{"compound": "Ga5AlAsSb5", "space_group": "Pm", "method": "r²SCAN", "lattice constant a [Å]": 7.426, "unit-cell edge length b [Å]": 4.293, "c-axis lattice parameter [Å]": 10.50}
{"compound": "(100)-oriented ordered Ge0.25Si0.75 surface", "space_group": "P-4m2", "system": "13.6 Å slab, dangling bonds saturated with H", "method": "HSEsol", "calculated direct gap E_g,dir [eV]": 1.437}
{"compound": "Cu2BiInSe4", "space_group": "I-42m", "system": "Sb incorporated on the Bi sublattice (Sb_Bi), 1 out of 4", "method": "GGA-PBEsol", "substitutional energy [eV]": 0.44}
{"compound": "MgCd6Se6Te", "space_group": "R3m", "system": "neutral Te self-interstitial (Te_i), 42-atom supercell, referenced to the pure elements", "method": "PET-MAD-S 1.6+D3(BJ) (machine-learned potential)", "defect formation enthalpy ΔH_f [eV]": 1.87}
{"compound": "CuAg3Cd2Ge2S4Se4", "space_group": "C2", "method": "PBEsol+D3", "remark": "doubtful: it includes the strain energy of another functional's geometry", "energy of mixing ΔE_mix (reference states: Cu2CdGeS2Se2 and Ag2CdGeS2Se2, both in space group Fmm2) [meV per atom]": 0.112}
{"compound": "Mg2Sc3Ni2", "system": "slab cut parallel to the (110) plane, about 11 Å thick, orientation given in the ordered crystal's axes, with lithium in place of the outermost magnesium", "method": "GGA-PBEsol", "workfunction [eV]": 3.40}
{"compound": "IrNi4", "space_group": "I4/m", "method": "PET-OMat-S (machine-learned potential)", "elastic tensor component C44 [GPa]": 136.8, "VRH Poisson's ratio": 0.306, "longitudinal sound velocity v_l (polycrystalline) [km s⁻¹]": 5.362, "polycrystalline shear wave velocity [km s⁻¹]": 2.832, "Debye temperature derived from elastic moduli [K]": 416.6}
{"compound": "NaGaSi", "space_group": "P63/mmc", "method": "GGA-PBEsol", "remark": "doubtful: the gap is so narrow that the bands may be inverted", "electron effective mass m* [m_0]": 0.32}